Computed values

At the DFT-LDA level, TiPtS4 in P2/m, no. 10 shows a theoretical bandgap of 0.2 eV.